First-principles data

trigonal RbCuGaF6 (space group #149) by PBEsol -> spin polarisation near the Fermi level -100 %, largest spin moment on one atom 0.743 μB
tetragonal CsTlSe (space group #129) by rMS-RPBEl -> volume 41.8 Å³/atom
rhombohedral barium hexafluoronickelate(IV) (BaNiF6) (space group #166) by PBEsol -> volume 13.4 Å³/atom
trigonal CdZn5Se4Te2 (space group #157) by WC -> theoretical smallest direct gap 0.751 eV